crystal	functional	result
-4.8%-strained Co(1 ML)/Ir(111) surface with adsorbed oxygen	the mean of r2SCAN and BEEF-vdW	adsorption energy E_ads of O at 1/4 monolayer -2.89 eV; differential E_ad of O (θ from 1/4 to 1/2 ML) -2.17 eV; differential O adsorption energy from 1/2 to 1 ML -1.76 eV; Δφ(θ = 1/4 ML) 0.56 eV; ΔE_swap of the top two layers with O adsorbed 0.37 eV atom⁻¹
oxygen on Sc(0001) at +3% strain	the mean of r2SCAN and BEEF-vdW	adsorption energy E_ads of O at 1/4 monolayer -6.60 eV; differential E_ad of O (θ from 1/4 to 1/2 ML) -6.52 eV; differential O adsorption energy from 1/2 to 1 ML -6.37 eV; Δφ(θ = 1/4 ML) 0.03 eV; frequency of the oxygen vibration normal to the surface at 1/4 ML coverage 234 1/cm; ΔE_swap of the top two layers with O adsorbed 0.00 eV atom⁻¹
chemisorbed oxygen on Hf(0001) with +3% lattice strain	PET-MAD (a learned potential)	adsorption energy E_ads of O at 1/4 monolayer -7.51 eV; differential E_ad of O (θ from 1/4 to 1/2 ML) -7.06 eV; differential O adsorption energy from 1/2 to 1 ML -6.54 eV; frequency of the oxygen vibration normal to the surface at 1/4 ML coverage 460 1/cm
O adsorbed on monolayer Re on Os/Pt(111)	RPA (VASP)	adsorption energy E_ads of O at 1/4 monolayer -3.53 eV
oxygen on a monolayer of Rh on Tc on Rh(111)	PET-MAD (a learned potential)	adsorption energy E_ads of O at 1/4 monolayer -2.53 eV; differential E_ad of O (θ from 1/4 to 1/2 ML) -2.00 eV; differential O adsorption energy from 1/2 to 1 ML -0.972 eV; frequency of the oxygen vibration normal to the surface at 1/4 ML coverage 474 1/cm
oxygen on a monolayer of Pd on Os(0001) at +2% strain	PET-MAD (a learned potential)	adsorption energy E_ads of O at 1/4 monolayer -1.91 eV; differential E_ad of O (θ from 1/4 to 1/2 ML) -1.29 eV; differential O adsorption energy from 1/2 to 1 ML -0.145 eV; frequency of the oxygen vibration normal to the surface at 1/4 ML coverage 435 1/cm
O/Ir/Rh/Ir(111)	r2SCAN (our DFT code)	adsorption energy E_ads of O at 1/4 monolayer -1.61 eV; differential E_ad of O (θ from 1/4 to 1/2 ML) -1.42 eV; differential O adsorption energy from 1/2 to 1 ML -0.58 eV; frequency of the oxygen vibration normal to the surface at 1/4 ML coverage 476 1/cm
oxygen on Y(0001) at -2% strain	the mean of r2SCAN and BEEF-vdW	adsorption energy E_ads of O at 1/4 monolayer -6.24 eV; differential E_ad of O (θ from 1/4 to 1/2 ML) -6.29 eV; differential O adsorption energy from 1/2 to 1 ML -6.49 eV; ΔE_swap of the top two layers with O adsorbed 0.00 eV atom⁻¹
chemisorbed oxygen on Pd(111) with -4% lattice strain	r2SCAN (VASP, four layers)	adsorption energy E_ads of O at 1/4 monolayer -1.23 eV; Δφ(θ = 1/4 ML) 0.51 eV
O adsorbed on monolayer W on Ru/Mo(110)	PET-MAD (a learned potential)	adsorption energy E_ads of O at 1/4 monolayer -5.69 eV; differential E_ad of O (θ from 1/4 to 1/2 ML) -5.02 eV; differential O adsorption energy from 1/2 to 1 ML -4.61 eV; frequency of the oxygen vibration normal to the surface at 1/4 ML coverage 490 1/cm
O* on the Ir(111)-supported Ru monolayer	the mean of r2SCAN and BEEF-vdW	adsorption energy E_ads of O at 1/4 monolayer -2.89 eV; differential E_ad of O (θ from 1/4 to 1/2 ML) -2.31 eV; differential O adsorption energy from 1/2 to 1 ML -1.78 eV; Δφ(θ = 1/4 ML) 0.17 eV; frequency of the oxygen vibration normal to the surface at 1/4 ML coverage 480 1/cm; ΔE_swap of the top two layers with O adsorbed 0.19 eV atom⁻¹
O* on the Ta(110)-supported Ti monolayer	PET-MAD (a learned potential)	adsorption energy E_ads of O at 1/4 monolayer -7.12 eV; differential E_ad of O (θ from 1/4 to 1/2 ML) -7.01 eV; differential O adsorption energy from 1/2 to 1 ML -6.23 eV; frequency of the oxygen vibration normal to the surface at 1/4 ML coverage 480 1/cm